otherwise H-covered 4H-SiC(11-20), band of the Si-H stretch of SiH bonded to three C (the lower in wavenumber of 2 such; one mode per cell) beside the reacting site before the step SiH4(g) → SiH3* + H* (at two bonded surface atoms (bare Si and bare C)), 1.1 nm² cell by r²SCAN+rVV10 => harmonic wavenumber 2136 cm-1, anharmonic wavenumber (Morse estimate) 2055 cm-1, harmonic wavenumber with D in place of H 1536 cm-1
(11-20) face of alpha-AlF3, reaction Al* + 3 F* + 2 PMe3(g) → Al vacancy + AlF3(PMe3)2(g) at a top Al atom (originally bonded to 5 F), 1.39 nm² cell by RPBE//r²SCAN+rVV10 (remark: not checked against measurements) => overall reaction energy per atom removed 0.63 eV